First-principles data

[GGA-PBE] VMo3Ge4Si4 in Imm2, +1.2% biaxial strain in the (001) plane: mean atomic volume = 15 Å³ per atom
[GGA-PBEsol] Co3 Mo1 Rh3 Ti1 in P4mm, +0.8% (001) biaxial strain: εzz (z normal to the (001) plane) = -0.768 %
[GGA-PBEsol] Ni1 Sn1 Te4 Tl2 in I-42m: mean atomic volume = 28 Å³ per atom
[r²SCAN] Nb1 O6 Rb2 Ta1 in Pmm2, P = 10 GPa (remark: doubtful): hole conductivity effective mass (directional harmonic mean) = 1.401 mₑ
[GGA-PBEsol] InGaAl2Sb4 in Cm, +0.5% uniaxial strain along [001]: distance from indium to the furthest atom in its first coordination sphere = 2.812 angstrom, mean transverse normal strain = -0.134 %
[MACE-MPA-0 (machine-learned potential)] La3 N3 O4 Ti2 in I-4m2, +2% axial strain along [110] at fixed cross-section: elastic strain energy = 4.729 meV per atom, axial stress under uniaxial loading (tensile positive) = 5.512 GPa
[rSCAN] PtSe2 in P-3m1, on the lattice of PtS2: D(E) averaged from about 0.2 eV below to about 0.2 eV above EF = 0.245 states/eV per atom
[AM05] O6 Pb1 Sn1 Sr2 in I4/m, P = 6 GPa: conduction-band effective mass = 0.25 mₑ